{"formula": "orthorhombic NbMoSi", "sg": "Ima2", "xc": "PBEsol", "bulk modulus [GPa]": 228}